Ta(110) (clean surface), surface Ta atom (bonded to 10 Ta, and to Cl of the adsorbate; 0.1 Å above the adsorbate-free surface's top heavy atom; one of 9 alike) beside the adsorbed product of the step WCl4* → WCl3* + Cl* (earlier: WCl5 dissociates at its bond to Cl), adsorbate coverage of 0.81 per nm² by PBEsol ΔSCF on r2SCAN+rVV10 geometries (remark: its lab check passed, but had no case like this; the product may have lower forms) => core-level Ta 4f7/2 binding energy (from the Fermi level, calibrated to one measured line) 22.01 eV, core-level Ta 4f7/2 binding-energy shift (relative to the substrate's own line) 0.45 eV
bare θ-TaN(0001), ending in Ta, surface Ta atom (bonded to H and 3 N, and to C and Si of the adsorbate; 0.1 Å above the adsorbate-free surface's top heavy atom) beside reacted SiMe2(NMe2)2 (split into C4H12NSi (on Ta) and C2H6N (on Ta)), adsorbate coverage of 1.12 per nm² by r2SCAN ΔSCF on r2SCAN+rVV10 geometries (remark: its lab check passed, but had no case like this; the surface is metastable, as it has a lower form; its calibration, in a metal, may not carry over; other products may be lower) => core-level Ta 4f7/2 binding energy (from the Fermi level, calibrated to one measured line) 22.72 eV